(010)-oriented Al2Ru3Ti surface in Cmmm, No. 65, 6.3 Å film | r2SCAN+rVV10 | specific surface energy 2.62 J m-2
(11-20)-oriented SrBa2Sb2 surface in P-3m1, No. 164, 8.6 Å film | r²SCAN | specific surface energy 0.46 J m-2
(110)-oriented Ti2Zr3Mg surface in P4/mmm, No. 123, 6.4 Å film | EAM (force field) | specific surface energy 1.43 J m-2
(100)-oriented Cu5AgNi surface in I4mm, No. 107, 6.6 Å film | HSE (remark: doubtful: it includes the strain energy of another functional's geometry) | specific surface energy 1.38 J m-2
(010)-oriented NiCoRu surface in Pmm2, No. 25, 8.9 Å film | GGA-PBEsol | specific surface energy 3.01 J m-2
(001)-oriented Sn2Pt3 surface in Pnma, No. 62, 8.8 Å film | N12 (remark: doubtful: it includes the strain energy of another functional's geometry) | specific surface energy 0.88 J m-2
(100)-oriented CuAg2Mg surface in I-4m2, No. 119, 9.8 Å film | GGA-PBEsol | specific surface energy 1.18 J m-2
(100)-oriented NiRb2Br5 surface in I4mm, No. 107, 14.9 Å film | HISS (remark: doubtful: it includes the strain energy of another functional's geometry) | specific surface energy 0.10 J m-2
(100)-oriented NiY2BaO5 surface in Immm, No. 71, 7.5 Å film | HISS (remark: not the ground state; doubtful: it includes the strain energy of another functional's geometry) | specific surface energy 1.29 J m-2
(10-10)-oriented AcOH surface in R-3m, No. 166, 7.2 Å film | r²SCAN (remark: doubtful: it includes the strain energy of another functional's geometry) | specific surface energy 1.08 J m-2
BaAu2SnS4 in I222, (010) surface, 7.7 Å film | HISS (remark: doubtful: it includes the strain energy of another functional's geometry) | specific surface energy 0.08 J m-2
KMnVF6 in P312, (11-20) surface, 5.5 Å film | GGA-PBEsol | specific surface energy 0.41 J m-2
(100)-oriented Nb4N5 surface in I4/m, No. 87, 10.2 Å film | GGA-PBEsol | specific surface energy 2.01 J m-2
HfPd2In in P4/mmm, (110) surface, 4.7 Å film | HSE (remark: doubtful: it includes the strain energy of another functional's geometry) | specific surface energy 1.19 J m-2
(100)-oriented RhIrBaB2 surface in I-4m2, No. 119, 7.8 Å film | GGA-PBEsol | specific surface energy 1.71 J m-2
Ca2CdBi2 in Cmc21, (100) surface, 4.7 Å film | GGA-PBEsol | specific surface energy 0.69 J m-2